Computed values

| Formula | Case | Method | Total spin population on the In atoms [electrons] | Total spin population on the Mn atoms [electrons] | Total spin population on the O atoms [electrons] |
|---|---|---|---|---|---|
| c-In2O3 | Mn replacing In, net charge +1, electron spin 3/2, host In site with 6 bonds to O averaging 2.18 Å, symmetry close to S6 | PBEsol on HSE06 geometries | 0.06 | 2.84 | 0.11 |